Calculated properties

Ni3In (space group P63/mmc), (0001) surface, 10.4 Å film
functional: hybrid DFT (HSE06)
density of states within about 0.2 eV of the Fermi level: 0.240 states/eV per atom
spin polarisation near the Fermi level: -8.86 %
largest spin moment on one atom: 0.921 μB

CoNi2Zn (space group I4/mmm)
functional: DFT (LDA)
density of states within about 0.2 eV of the Fermi level: 1.275 states/eV per atom
mean Fermi velocity: 2.030 10⁵ m/s
spin polarisation near the Fermi level: -69.30 %
largest spin moment on one atom: 1.475 μB

Ni3Sn2Sb (110) surface (space group No. 63), t_film = 11.8 Å
functional: DFT (LDA)
density of states within about 0.2 eV of the Fermi level: 0.594 states/eV per atom

ZrRuSb (space group F-43m)
functional: HISS
density of states within about 0.2 eV of the Fermi level: 1.033 states/eV per atom
mean Fermi velocity: 3.586 10⁵ m/s